Calculated properties

When Pd2Pt5In (space group #55) is calculated with r²SCAN, the volume-normalised absorption cross-section of a small spherical particle in water over 400–700 nm is 15 μm²/μm³ and the volume-normalised absorption cross-section of a small spherical particle in water over 700–1350 nm is 2.9 μm²/μm³.

We ran r²SCAN on Ni6AgAl (space group #123) and found that its volume-normalised absorption cross-section of a small spherical particle in water over 400–700 nm is 19 μm²/μm³ and its volume-normalised absorption cross-section of a small spherical particle in water over 700–1350 nm is 3.8 μm²/μm³.